Relaxed structures from a DFT study of S on P's site in GaAl3P4 (P-43m)

They can include metastable forms and reference structures, such as a clean host or a free molecule. Learned potentials proposed many of the starting structures, and made any amorphous part.

A periodic cell (Al18Ga6P23S, charge +1), relaxed in r2SCAN with forces of up to 0.15 eV/Å left:
48
Lattice="-5.4726 -5.4726 5.4726 -5.4726 5.4726 5.4726 -5.4726 0 -10.9453" pbc="T T T"
P -6.841 -1.369 -9.558
P -9.586 -1.383 -6.83
P -6.832 1.354 -6.846
Al -8.173 -2.71 -5.496
Ga -5.468 -0.003 -5.461
Al -8.203 2.731 -5.473
S -9.574 -4.1 -4.108
P -6.842 -1.376 -4.09
P -9.574 1.369 -4.106
P -4.11 1.372 -4.097
Al -10.968 -2.713 -2.711
Al -8.203 0.012 -2.736
Al -2.739 -0.001 -2.737
Al -10.939 2.73 -2.734
P -6.841 -4.086 -1.379
P -15.029 -1.366 -1.373
P -9.558 -1.38 -1.382
P -4.101 -1.364 -1.368
P -12.317 1.355 -1.366
P -6.838 1.374 -1.371
P -9.582 4.117 -1.38
Al -8.208 -2.742 0.01
Ga -10.927 -0.003 -0.008
Ga -5.476 0 -0.003
Al -8.198 2.746 -0.008
P -12.316 -1.356 1.353
P -6.839 -1.371 1.366
P -9.565 1.37 1.354
P -4.11 1.365 1.376
P -6.84 4.114 1.368
Al -10.949 -2.728 2.739
Al -5.464 -2.739 2.718
Al -8.203 0.001 2.731
Al -2.749 -0.001 2.743
Al -10.923 2.733 2.731
Al -5.48 2.74 2.733
Al -13.648 -0.017 2.761
P -6.842 -4.083 4.101
P -9.573 -1.365 4.097
P -6.841 1.374 4.101
Ga -5.541 5.409 5.403
Al -8.228 -2.738 5.477
Ga -10.946 -0.004 5.462
Ga -5.473 0.013 5.467
Al -8.209 2.739 5.464
P -6.828 -1.381 6.825
P -9.572 1.365 6.829
Al -8.202 0 8.189

A periodic cell (Al18Ga6P23S, charge -1), relaxed in r2SCAN:
48
Lattice="-5.4726 -5.4726 5.4726 -5.4726 5.4726 5.4726 -5.4726 0 -10.9453" pbc="T T T"
P -6.854 -1.388 -9.534
Al -8.21 -0.017 -8.184
P -9.57 -1.388 -6.818
P -6.815 1.375 -6.849
Ga -10.942 -0.026 -5.468
Ga -5.448 0.041 -5.453
Al -8.18 2.743 -5.454
Al -8.161 -2.682 -5.446
S -9.554 -4.066 -4.083
P -12.296 -1.384 -4.091
P -6.82 -1.34 -4.081
P -9.572 1.372 -4.101
Al -10.921 -2.683 -2.689
Al -13.671 -0.017 -2.737
Al -8.2 0.034 -2.729
Al -2.727 0.006 -2.722
Al -10.927 2.743 -2.706
P -6.838 -4.078 -1.366
P -15.019 -1.382 -1.368
P -4.1 -1.352 -1.359
P -9.547 -1.347 -1.354
P -6.839 1.395 -1.356
P -9.57 4.144 -1.378
P -12.332 1.376 -1.348
Al -8.192 -2.735 0.017
Ga -10.929 0.038 0.009
Ga -5.463 0.028 0.011
Al -8.205 2.747 0.001
P -9.56 -4.067 1.393
P -6.828 -1.351 1.383
P -12.314 -1.334 1.37
P -9.56 1.393 1.383
P -4.093 1.374 1.393
P -6.838 4.12 1.371
Al -10.946 -2.725 2.75
Al -5.468 -2.728 2.734
Al -10.929 2.734 2.745
Al -5.483 2.756 2.737
Al -13.653 0.022 2.755
Al -8.189 0.022 2.752
P -6.837 -4.098 4.112
P -9.56 -1.357 4.108
P -6.822 1.376 4.119
Ga -5.592 5.313 5.367
Al -8.213 -2.725 5.482
Ga -10.934 0.01 5.479
Al -8.209 2.752 5.462
P -9.562 1.372 6.848

A periodic cell (Al36Ga12P47S, charge +1), relaxed in r2SCAN:
96
Lattice="5.4726 10.9453 5.4726 5.4726 5.4726 -10.9453 -5.4726 10.9453 -5.4726" pbc="T T T"
P 1.362 15.057 -12.323
Ga 0.001 10.948 -10.944
Al 2.741 13.684 -10.942
Ga 0.003 16.419 -10.932
Al 2.738 19.152 -10.926
P 4.117 9.568 -9.588
P 1.372 12.315 -9.572
P -1.37 15.048 -9.576
P 4.105 15.049 -9.577
P 1.37 17.784 -9.569
P 4.108 20.523 -9.574
Al -0.004 8.211 -8.206
Al 5.451 8.242 -8.175
Al 2.742 10.941 -8.206
Al 0.001 13.685 -8.204
Al 5.472 13.681 -8.207
Al 2.738 16.412 -8.206
Al 5.471 19.149 -8.207
Al 0.002 19.156 -8.207
Al 2.735 21.885 -8.21
Al 5.481 24.608 -8.207
P 4.111 6.834 -6.853
P 1.371 9.576 -6.844
P 6.859 9.57 -6.846
P -1.38 12.307 -6.835
P 4.102 12.315 -6.845
P 1.368 15.048 -6.839
P 6.841 15.051 -6.842
P 4.099 17.788 -6.842
P 1.368 20.523 -6.841
P 6.838 20.522 -6.842
P 4.101 23.259 -6.845
Al 2.74 2.739 -5.477
Ga 0.002 5.475 -5.473
Al 2.742 8.213 -5.472
Ga 0.014 10.947 -5.471
Ga 5.47 10.946 -5.475
Al -2.7 13.716 -5.495
Al 2.739 13.682 -5.472
Al 8.202 13.677 -5.48
Ga -0.001 16.418 -5.477
Ga 5.469 16.418 -5.474
Al 2.732 19.152 -5.473
Al 8.191 19.157 -5.466
P 1.375 6.842 -4.102
P -1.376 9.585 -4.113
P 4.108 9.576 -4.106
S -4.095 12.322 -4.097
P 1.378 12.311 -4.103
P 6.845 12.313 -4.106
P -1.371 15.044 -4.087
P 4.106 15.049 -4.106
P 9.576 15.047 -4.087
P 1.367 17.785 -4.1
P 6.836 17.79 -4.101
P 4.104 20.521 -4.106
Al 2.738 21.894 -2.754
Al 2.741 5.469 -2.731
Al 0.004 8.211 -2.733
Al -2.7 10.919 -2.702
Al 2.741 10.939 -2.735
Al 0.021 13.679 -2.735
Al 5.473 13.68 -2.74
Al 2.737 16.412 -2.738
Al 8.192 16.422 -2.736
Al -0.005 19.15 -2.744
P 1.358 4.095 -1.357
P -1.374 6.847 -1.375
P 4.102 6.842 -1.372
P 1.369 9.576 -1.369
P -1.375 12.331 -1.376
P 4.104 12.315 -1.375
P 6.841 15.049 -1.37
P 1.372 15.05 -1.366
P -1.368 17.792 -1.37
P 4.101 17.787 -1.372
P 1.386 20.521 -1.369
Ga 0.001 5.491 0
Al 2.74 8.209 -0.002
Ga 0.001 10.939 0
Ga 5.472 10.946 -0.004
Al 2.739 13.675 -0.003
Ga -0.001 16.415 -0.001
Al 2.739 19.135 0.008
P 1.371 6.848 1.37
P 4.105 9.578 1.367
P 1.369 12.315 1.369
P 6.846 12.318 1.363
P 4.104 15.049 1.363
P 1.373 17.779 1.372
Al 2.737 5.485 2.736
Al 2.731 10.935 2.73
Al 5.48 13.685 2.717
Al 2.739 16.408 2.739
P 4.099 12.337 4.098
Ga 5.392 10.869 5.393

A periodic cell (Al18Ga6P23S, charge +1), relaxed in HSE06 with forces of up to 0.11 eV/Å left:
48
Lattice="-5.4726 -5.4726 5.4726 -5.4726 5.4726 5.4726 -5.4726 0 -10.9453" pbc="T T T"
P -6.841 -1.369 -9.558
P -9.586 -1.383 -6.83
P -6.832 1.354 -6.846
Al -8.173 -2.71 -5.496
Ga -5.468 -0.003 -5.461
Al -8.203 2.731 -5.473
S -9.574 -4.1 -4.108
P -6.842 -1.376 -4.09
P -9.574 1.369 -4.106
P -4.11 1.372 -4.097
Al -10.968 -2.713 -2.711
Al -8.203 0.012 -2.736
Al -2.739 -0.001 -2.737
Al -10.939 2.73 -2.734
P -6.841 -4.086 -1.379
P -15.029 -1.366 -1.373
P -9.558 -1.38 -1.382
P -4.101 -1.364 -1.368
P -12.317 1.355 -1.366
P -6.838 1.374 -1.371
P -9.582 4.117 -1.38
Al -8.208 -2.742 0.01
Ga -10.927 -0.003 -0.008
Ga -5.476 0 -0.003
Al -8.198 2.746 -0.008
P -12.316 -1.356 1.353
P -6.839 -1.371 1.366
P -9.565 1.37 1.354
P -4.11 1.365 1.376
P -6.84 4.114 1.368
Al -10.949 -2.728 2.739
Al -5.464 -2.739 2.718
Al -8.203 0.001 2.731
Al -2.749 -0.001 2.743
Al -10.923 2.733 2.731
Al -5.48 2.74 2.733
Al -13.648 -0.017 2.761
P -6.842 -4.083 4.101
P -9.573 -1.365 4.097
P -6.841 1.374 4.101
Ga -5.541 5.409 5.403
Al -8.228 -2.738 5.477
Ga -10.946 -0.004 5.462
Ga -5.473 0.013 5.467
Al -8.209 2.739 5.464
P -6.828 -1.381 6.825
P -9.572 1.365 6.829
Al -8.202 0 8.189

A periodic cell (Al18Ga6P23S, net moment 1 μB), relaxed in HSE06 with forces of up to 0.10 eV/Å left:
48
Lattice="-5.4726 -5.4726 5.4726 -5.4726 5.4726 5.4726 -5.4726 0 -10.9453" pbc="T T T"
P -6.851 -1.383 -9.554
Al -8.217 -0.015 -8.196
P -6.828 1.357 -6.851
Al -8.17 -2.698 -5.487
Ga -5.466 0.001 -5.463
Al -8.196 2.735 -5.471
S -9.578 -4.102 -4.112
P -6.835 -1.372 -4.089
P -9.576 1.363 -4.11
Al -10.958 -2.697 -2.707
Al -8.207 0.01 -2.741
Al -2.732 0.01 -2.735
Al -10.936 2.736 -2.728
Al -5.474 2.74 -2.731
P -6.848 -4.091 -1.385
P -15.029 -1.38 -1.377
P -9.555 -1.375 -1.374
P -4.101 -1.355 -1.371
P -12.322 1.359 -1.366
P -6.843 1.376 -1.372
P -9.578 4.12 -1.38
Al -8.2 -2.745 0.011
Ga -10.933 -0.001 -0.008
Ga -5.471 0.018 -0.001
Al -8.199 2.741 -0.005
P -9.577 -4.093 1.375
P -12.316 -1.356 1.358
P -6.838 -1.36 1.366
P -9.569 1.374 1.357
P -4.102 1.367 1.381
P -6.841 4.119 1.362
Al -5.472 -2.739 2.716
Al -13.66 -0.012 2.746
Al -8.2 0.016 2.733
Al -10.922 2.728 2.736
Al -5.487 2.741 2.725
P -6.836 -4.089 4.109
P -9.571 -1.358 4.094
P -4.113 -1.389 4.114
P -6.835 1.374 4.104
Ga -5.553 5.366 5.394
Al -8.23 -2.736 5.47
Ga -10.944 0.01 5.462
Ga -5.476 -0.01 5.467
Al -8.216 2.739 5.455
P -6.834 -1.386 6.83
P -9.569 1.367 6.835
Al -8.201 -0.014 8.196

A periodic cell (Al18Ga6P23S, charge +1), relaxed in DD-RSH-CAM:
48
Lattice="-5.4726 -5.4726 5.4726 -5.4726 5.4726 5.4726 -5.4726 0 -10.9453" pbc="T T T"
P -6.847 -1.374 -9.552
P -6.838 1.36 -6.85
P -9.58 -1.389 -6.836
Al -8.174 -2.709 -5.495
Ga -5.468 -0.004 -5.462
Al -8.203 2.732 -5.472
S -9.569 -4.095 -4.103
P -6.848 -1.381 -4.083
P -9.569 1.374 -4.101
Al -10.968 -2.713 -2.711
Al -8.203 0.013 -2.736
Al -2.739 0 -2.737
Al -10.939 2.73 -2.734
P -6.846 -4.081 -1.383
P -15.023 -1.372 -1.379
P -9.552 -1.386 -1.388
P -4.095 -1.37 -1.374
P -12.323 1.36 -1.371
P -6.844 1.379 -1.376
P -9.576 4.111 -1.386
Al -8.208 -2.741 0.01
Ga -10.927 -0.004 -0.009
Ga -5.476 -0.001 -0.003
Al -8.198 2.747 -0.007
P -9.577 -4.095 1.38
P -12.322 -1.361 1.359
P -6.845 -1.376 1.372
P -9.56 1.375 1.359
P -4.105 1.371 1.381
P -6.845 4.109 1.374
Al -10.949 -2.728 2.739
Al -5.464 -2.739 2.719
Al -8.203 0.002 2.731
Al -2.749 0 2.743
Al -10.923 2.733 2.731
Al -5.48 2.74 2.733
Al -13.648 -0.016 2.761
P -6.848 -4.077 4.096
P -9.567 -1.371 4.091
P -6.847 1.379 4.096
Ga -5.541 5.408 5.403
Al -8.228 -2.737 5.477
Ga -10.945 -0.005 5.461
Ga -5.473 0.012 5.466
Al -8.209 2.739 5.464
P -6.834 -1.386 6.831
P -9.567 1.37 6.834
Al -8.202 0.001 8.189

A periodic cell (Al18Ga6P23S, net moment 1 μB), relaxed in DD-RSH-CAM:
48
Lattice="-5.4726 -5.4726 5.4726 -5.4726 5.4726 5.4726 -5.4726 0 -10.9453" pbc="T T T"
P -6.857 -1.388 -9.548
Al -8.217 -0.014 -8.196
P -6.833 1.363 -6.856
Al -8.17 -2.697 -5.487
Ga -5.466 0 -5.464
Al -8.196 2.735 -5.47
S -9.573 -4.096 -4.107
P -6.841 -1.377 -4.083
P -9.571 1.368 -4.105
Al -10.959 -2.697 -2.707
Al -8.207 0.011 -2.741
Al -2.732 0.011 -2.735
Al -10.937 2.736 -2.728
Al -5.474 2.739 -2.731
P -6.853 -4.086 -1.39
P -15.023 -1.386 -1.383
P -9.549 -1.381 -1.38
P -4.095 -1.361 -1.377
P -12.328 1.364 -1.371
P -6.849 1.382 -1.377
P -9.572 4.114 -1.386
Al -8.2 -2.745 0.011
Ga -10.932 -0.002 -0.009
Ga -5.471 0.017 -0.002
Al -8.199 2.741 -0.005
P -9.572 -4.087 1.38
P -12.322 -1.362 1.364
P -6.844 -1.366 1.372
P -9.564 1.38 1.362
P -4.097 1.372 1.386
P -6.847 4.114 1.369
Al -5.473 -2.739 2.716
Al -13.66 -0.011 2.746
Al -8.2 0.017 2.733
Al -10.923 2.727 2.736
Al -5.487 2.741 2.725
P -6.842 -4.084 4.104
P -9.565 -1.364 4.088
P -4.107 -1.395 4.107
P -6.841 1.379 4.1
Ga -5.553 5.365 5.393
Al -8.23 -2.736 5.47
Ga -10.944 0.009 5.461
Ga -5.475 -0.01 5.467
Al -8.216 2.739 5.456
P -6.84 -1.391 6.836
P -9.564 1.372 6.84
Al -8.202 -0.013 8.195
